We ran r2SCAN on r2SCAN+rVV10 geometries on intact adsorbed SiMe3(NMe2) on dehydrated amorphous SiO2 with strained, exposed Si sites and 1.4 free OH/nm² (0.69 nm⁻² coverage) (remark: one small patch, and a learned potential made the glass; the surface is metastable, as it has a lower form) and found that its adsorbate-induced VL shift vs. the surface before adsorption is -1.20 eV.
When intact adsorbed iPrOH on hydroxylated (0001) surface of α-Al2O3 with a bridging OH density of 15.3 nm⁻² (0.73 nm⁻² coverage) is calculated with r2SCAN on r2SCAN+rVV10 geometries, the adsorbate-induced VL shift vs. the surface before adsorption is 0.00 eV.
We ran r2SCAN on r2SCAN+rVV10 geometries on intact adsorbed acetylacetone (enol) on bare monoclinic HfO2(-111) (coverage 0.76 per nm²) (remark: at best metastable, as a reacted form is lower) and found that its adsorbate-induced VL shift vs. the surface before adsorption is -0.48 eV.
When reacted NF3 (split into N (on Si) and 3 × F (on Si)) on OH/H-terminated Si(100)-(2×1) (one of each per dimer, all OH on the same side of the dimer row) (0.85 nm⁻² coverage) is calculated with r2SCAN on r2SCAN+rVV10 geometries (remark: other products may be lower), the adsorbate-induced VL shift vs. the surface before adsorption is 0.65 eV.
When intact adsorbed AlMe2(OiPr) on InGaZnO4 (amorphous, bare surface) (0.86 nm⁻² coverage) is calculated with r2SCAN on r2SCAN+rVV10 geometries (remark: one small patch, and a learned potential made the glass), the adsorbate-induced VL shift vs. the surface before adsorption is -0.38 eV.